According to rVV10, V5CrFe4 (space group P4/mmm) (remark: doubtful) has a spin polarization near E_F of 56.52 %, an arithmetic mean of the Voigt and Reuss shear moduli of 76.44 GPa, a VRH Young's modulus of 205.0 GPa, an elastic constant C11 of 321.1 GPa, an elastic constant C12 of 159.6 GPa and an elastic constant C13 of 167.0 GPa.

At the v2-sregTM level, NdAuAl (space group P-62m) (on the lattice of NdCuAl) shows a magnetization M of 1.09 μ_B/atom.

According to DFT (LDA), Ba2FeCu3Ga10 (space group Cm) (under 2.5 GPa) has an electronic density of states near the Fermi level (within about 0.4 eV) of 0.385 states/eV per atom.

At the rev-vdW-DF2 level, Mg3Sn4GeO8 (space group Pm) shows a conduction-band effective mass of 0.52 m0.

According to r²SCAN+rVV10, CoPd4In (space group Cmmm) has a magnetization M of 0.42 μ_B/atom.

According to PET-OMat-S (machine-learned potential), In6GaAlN8 (space group P3m1) (remark: without LO-TO splitting) has a highest phonon wavenumber at q = 0 (without LO–TO splitting) of 644 1/cm.

At the BEEF-vdW level, Y4Hf3Zr3O18 (space group Cm) (under 7.5 GPa) shows a theoretical min. direct gap of 3.042 eV.

At the hybrid DFT (HSE06) level, glaserite-type K3ErV2O8 (space group P-3m1) shows a theoretical band-gap energy of 4.98 eV.

According to PET-MAD-S 1.6 (machine-learned potential), Na2TiF6 (space group P-31m) has a minimum optical phonon frequency ω_min at the Γ point (imaginary modes negative) of 19.85 1/cm.

At the DFT (PBEsol) level, Sn7S2Se2Te3 (space group C2/m) shows a formation energy per atom of -0.37 eV atom⁻¹.

According to PET-OMat-S (machine-learned potential), TaCo3 (space group R-3m) has a formation energy per atom of -0.25 eV atom⁻¹.

At the DFT (r2SCAN) level, BaGa2O4 (space group Pnma) shows a density ρ of 6.453 g/cm3, a nearest-neighbor distance averaged over all atoms of 2.063 Å, a cell length a of 9.475 Å, a lattice parameter b of 3.035 Å, a cell parameter along the c axis of 12.20 Å and an average Ba-site bond length (8 nearest neighbors) of 2.726 Å.

At the hybrid DFT (HSE06) level, CrRu2Rh6 (space group C2/m) shows an average volume per atom of 13.2 A^3/atom.

At the hybrid DFT (HSE06) level, NaLiRaSnSe4 (space group I-4) shows an average volume per atom of 29.4 A^3/atom.

According to DFT (r2SCAN), CdSnZn2Te4 (space group C2/m) has an electronic density of states near the Fermi level (within about 0.2 eV) of 0.143 states/eV per atom.

According to vdW-DF, Sn2Zr2Se7Te (space group Pm) has an electronic density of states near the Fermi level (within about 0.4 eV) of 0.291 states/eV per atom.

According to PET-MAD-S 1.6 (machine-learned potential), HfZr2Ag (space group P4/mmm) (under biaxial strain of -2% in the (110) plane) has an average volume per atom of 21.3 A^3/atom.

According to DFT (r2SCAN), W2CoNiAl4 (space group P4mm) has a formation energy per atom of -0.25 eV atom⁻¹.

According to r²SCAN+D3(BJ), C2H8Cl2N4O2Zn (space group P-1) has an orientationally averaged effective hole mass (harmonic average) of 4.902 m0.

Experiment gives PbF2 (phase not stated) a band gap of 5.8 eV (300 K). At the hybrid DFT (HSE06) level, PbF2 (space group P4/nmm) shows a theoretical band-gap energy of 5.34 eV.

According to OFR2, CaLiGa3 (space group I-4m2) (at the lattice parameters of CaZnGa3) has an electronic density of states near the Fermi level (within about 0.2 eV) of 0.336 states/eV per atom.

According to SevenNet-0 (machine-learned potential), Hf3NbAl12 (space group Im-3m) has a B_0 of 109 GPa.

At the HSE06+D3(BJ) level, GeH3BrClF (space group Pnma) shows a theoretical min. direct gap of 3.947 eV and an orientationally averaged effective hole mass (harmonic average) of 2.562 m0.

At the Stillinger-Weber (force field) level, Hg3ZnSe2Te2 (space group R3m) shows an arithmetic mean of the Voigt and Reuss shear moduli of 17.26 GPa, a VRH Young's modulus of 46.29 GPa, an elastic constant C11 of 73.88 GPa, an elastic constant C12 of 37.30 GPa, an elastic constant C13 of 34.62 GPa and an elastic constant C33 of 75.60 GPa.

When CaIn2O4 (Pnma) is measured, the band gap is 3.2 eV (powder, approximate, RuO2-loaded photocatalyst). According to HSEsol, CaIn2O4 (space group Fd-3m) has a theoretical band-gap energy of 3.44 eV.

According to PET-OMat-S (machine-learned potential), K2FeSe2 (space group Ibam) has a minimum optical phonon frequency ω_min at the Γ point (imaginary modes negative) of 53.61 1/cm.

According to hybrid DFT (HSE06), Pb2Cd4Se3Te3 (space group Cm) has a formation energy per atom of -0.50 eV atom⁻¹.

According to DFT (LDA), Zr5Ga2C3 (space group R-3m) has an electronic density of states near the Fermi level (within about 0.2 eV) of 0.310 states/eV per atom.

According to DFT (PBEsol), Ta2TiSi3C6 (space group P3m1) has an average volume per atom of 11.9 A^3/atom.

According to r²SCANh, RbKSe5 (space group Cm) has a theoretical min. direct gap of 1.588 eV.

At the GFN1-xTB (tight binding) level, Pb5MgSe6 (space group C2/m) shows a B_0 of 84 GPa.

According to HSE03, HfRhP (space group Pnma) has an average volume per atom of 14.9 A^3/atom.